compound, symmetry, case, theory, nearest-neighbor Se-Al distance (charge state +1) [angstrom], "Se displacement from the ideal lattice site, charge state +1 [angstrom]"
monoclinic ordered Sc0.125Al0.875N, No. 8, "Se_{N} defect, an ordered alloy, on the 2a site with 4 Al neighbours at a mean 1.94 Å", DD-RSH-CAM, 2.33, 0.11